First-principles data

[optB88-vdW//rev-vdW-DF2] SiH2I2* dissociation into SiHI2* and H* on the Si-terminated (112) surface of tetragonal MoSi2 with 8.1 preadsorbed Cl atoms per nm², 1.24 nm² surface supercell (remark: the same calculation in rev-vdW-DF2 missed its lab check on clean surfaces' barriers; the layer has a lower arrangement that the search missed; the surface itself rearranges; the layer rearranges into a higher form than its reference, and a lower one may exist; may include a further rebuilding of the surface; the clean surface was searched harder than the layer; it binds differently on the clean surface): transition-state energy relative to that on the clean surface, both referenced to the gas phase = 2.21 eV
[optB88-vdW//rev-vdW-DF2] reaction Ru(cymene)(chd)* + O* → Ru(cymene)* + cyclo[CH(O)CH2CH2CHCHCH]* on Ru(10-15) precovered with 5.9 O per nm², 1.69 nm² cell, chd: 1,3-cyclohexadiene, cymene: p-cymene (remark: the same calculation in rev-vdW-DF2 missed its lab check on clean surfaces' barriers; the barrier may be far too high, as the path may not begin at the reactant's lowest pose; the layer rearranges into a higher form than its reference, and a lower one may exist; the search may have missed a lower arrangement of the layer; a lower path, on which other bonds change too, may exist; the clean surface was searched harder than the layer; an earlier saddle may be higher; the clean surface's cell may differ in width; the clean surface's value is doubtful): transition-state energy relative to that on the clean surface, both referenced to the gas phase = 3.43 eV
[r2SCAN+rVV10//rev-vdW-DF2] reaction SiCl4* → SiCl3* + Cl* on Si-terminated C54-TiSi2(111) precovered with 3.3 (Cp) per nm², 1.82 nm² surface supercell (remark: the same calculation in rev-vdW-DF2 missed its lab check on clean surfaces' barriers; the clean surface's cell may differ in width): transition-state energy relative to that on the clean surface, both referenced to the gas phase = 0.64 eV
[optB88-vdW//rev-vdW-DF2] reaction Rh(acac)(cod)* → Rh(cod)* + acac* on Rh(211) precovered with 11.2 B per nm², 1.78 nm² cell, acac: acetylacetonate, cod: 1,5-cyclooctadiene (remark: the same calculation in rev-vdW-DF2 missed its lab check on clean surfaces' barriers; the clean surface was searched harder than the layer; it binds differently on the clean surface): transition-state energy relative to that on the clean surface, both referenced to the gas phase = 0.59 eV
[r2SCAN+rVV10//rev-vdW-DF2] reaction CHC* → CH* + C* on Ru/Si-terminated CsCl-type RuSi(110) precovered with 14.4 Si per nm², 0.97 nm² surface supercell (remark: the same calculation in rev-vdW-DF2 missed its lab check on clean surfaces' barriers; the surface itself rearranges): transition-state energy relative to that on the clean surface, both referenced to the gas phase = 0.20 eV
[optB88-vdW//rev-vdW-DF2] reaction Ir(CH2CHCHCH2)(Cp)* → Ir(CH2CHCCH2)(Cp)* + H* on Ir(211) precovered with 7.7 O per nm², 1.82 nm² surface supercell (remark: the same calculation in rev-vdW-DF2 missed its lab check on clean surfaces' barriers; the barrier may be too high, as the path starts above the reactants' lowest state; the clean surface was searched harder than the layer; it binds differently on the clean surface): transition-state energy relative to that on the clean surface, both referenced to the gas phase = 3.15 eV
[r2SCAN+rVV10//rev-vdW-DF2] reaction Ni(iPr-amd)2* → Ni(iPr-amd)* + iPr-amd* on Al/Ni-terminated NiAl(110) precovered with 3.0 C2H5 per nm², 1.64 nm² cell, iPr-amd: N,N'-diisopropylacetamidinate (remark: the same calculation in rev-vdW-DF2 missed its lab check on clean surfaces' barriers; the surface itself rearranges; the clean surface was searched harder than the layer; DFT didn't follow the whole path; it binds differently on the clean surface): transition-state energy relative to that on the clean surface, both referenced to the gas phase = 1.54 eV
[rev-vdW-DF2] Si2Cl6* dissociation to 2 SiCl3* on the Si termination of TaSi2(10-12), precovered with 17.7 Ta per nm², 1.53 nm² surface supercell (remark: this method missed its lab check on clean surfaces' barriers; the layer has a lower arrangement that the search missed; only an estimate, as no saddle converged; a reactant or product has no intact minimum; it binds differently on the clean surface): transition-state energy relative to that on the clean surface, both referenced to the gas phase = -1.77 eV
[rev-vdW-DF2] dissociation of adsorbed Mo(N(CH3)2)4 into adsorbed Mo(N(CH3)2)3 and adsorbed N(CH3)2 on Mo(110) carrying 11.4 Si atoms per nm², 1.75 nm² surface supercell (remark: this method missed its lab check on clean surfaces' barriers; the surface itself rearranges; DFT didn't follow the whole path; it binds differently on the clean surface): transition-state energy relative to that on the clean surface, both referenced to the gas phase = 2.76 eV
[rev-vdW-DF2] reaction Co(Me-amd)2* → Co(CH3NC(CH2)NCH3)(Me-amd)* + H* on Si-terminated CoSi2(111) precovered with 8.1 Cl per nm², 1.49 nm² cell, Me-amd: N,N'-dimethylacetamidinate (remark: this method missed its lab check on clean surfaces' barriers; the surface itself rearranges; the clean surface was searched harder than the layer; it binds differently on the clean surface): transition-state energy relative to that on the clean surface, both referenced to the gas phase = 4.18 eV
[rev-vdW-DF2] SiH3N(CH3)2* → N(CH3)2* + SiH3* on O-precovered, Si-terminated Mo3Si(110) (16.3 O/nm²), 1.35 nm² surface supercell (remark: this method missed its lab check on clean surfaces' barriers; the barrier may be too high, as the path starts above the reactants' lowest state; the surface itself rearranges; counts from the reactant's rearranged layer; the top may be too high, as its layer is in a higher form than the reactant's; the search may have missed a lower arrangement of the layer; may include a further rebuilding of the surface; it binds differently on the clean surface): transition-state energy relative to that on the clean surface, both referenced to the gas phase = 0.93 eV
[r2SCAN+rVV10//rev-vdW-DF2] the reaction Ni(CH2CHCH2)(Cp)* → Ni(Cp)* + CH2CHCH2* on Ni-terminated δ-Ni2Si(100) (axes b < a < c) precovered with 13.4 Si per nm², 1.05 nm² cell (remark: the same calculation in rev-vdW-DF2 missed its lab check on clean surfaces' barriers; the surface itself rearranges; it binds differently on the clean surface; the clean surface's value is doubtful; the top lies below the separated reactants or products): transition-state energy relative to that on the clean surface, both referenced to the gas phase = 0.59 eV
[optB88-vdW//rev-vdW-DF2] surface reaction Ta(CH3)3Cl2* → Ta(CH3)3Cl* + Cl* over Al-terminated Al3Ta(110) with a preadsorbed Cl density of 7.2 per nm², 1.4 nm² surface supercell (remark: the same calculation in rev-vdW-DF2 missed its lab check on clean surfaces' barriers; the layer has a lower arrangement that the search missed; the barrier may be far too high, as the path may not begin at the reactant's lowest pose; the surface itself rearranges; counts from the reactant's rearranged layer; may include a further rebuilding of the surface; only an estimate, as no saddle converged; it binds differently on the clean surface): transition-state energy relative to that on the clean surface, both referenced to the gas phase = 1.35 eV
[rev-vdW-DF2] the reaction Co(iPr-amd)2* → Co(CH3CH(CH2)NC(CH3)NCH(CH3)CH3)(iPr-amd)* + H* on Co/Si-terminated CoSi(100) precovered with 14.1 Si per nm², 1.56 nm² cell, iPr-amd: N,N'-diisopropylacetamidinate (remark: this method missed its lab check on clean surfaces' barriers; the surface itself rearranges; the clean surface was searched harder than the layer; DFT didn't follow the whole path; it binds differently on the clean surface): transition-state energy relative to that on the clean surface, both referenced to the gas phase = 3.67 eV
[RPBE//rev-vdW-DF2] surface step SiH4* → SiH3* + H* on the Si-terminated (011) facet of MnP-structured RhSi (axis convention b < a < c) at 15.2 Si/nm² precoverage, 1.58 nm² surface supercell (remark: it binds differently on the clean surface): transition-state energy relative to that on the clean surface, both referenced to the gas phase = 0.77 eV
[RPBE//rev-vdW-DF2] the reaction Si3H8* → SiH3SiHSiH3* + H* on Si-terminated NbSi2(10-12) precovered with 5.2 I per nm², 1.53 nm² cell (remark: the layer rearranges into a higher form than its reference, and a lower one may exist; it binds differently on the clean surface): transition-state energy relative to that on the clean surface, both referenced to the gas phase = 1.27 eV